Calculated properties

Task: estimate the DFT-PBEsol result for ScAlTaNbO8 (space group P2).
Answer: formation enthalpy -3.1 eV atom⁻¹